compound; symmetry; system; method; result
trigonal Cd5PbS5Se; P3m1, trigonal; at 0.5 GPa; DFT (r2SCAN); calculated band gap E_g 1.25 eV
rhombohedral Hf2Ti3CN4; R3m, rhombohedral; +0.75% [0001]/[1-100] shear strain; revTPSS; density of states within about 0.2 eV of the Fermi energy 0.347 states/eV per atom